Computed values

We ran GGA-PBE on anatase HfO2 and found that its energy relative to the fluorite structure is -64.27 meV/atom. When orthorhombic-II O2Zr is calculated with optB88-vdW (remark: doubtful: it includes the strain energy of another functional's geometry), the energy relative to the fluorite structure is 21.99 meV/atom.